Simulation summary

With PBE+D3(BJ), we obtain for the (110) surface of zinc-blende CdSe (F-43m) (11.0 Å film) (remark: doubtful: it includes the strain energy of another functional's geometry) a surface energy σ of 0.44 J/m².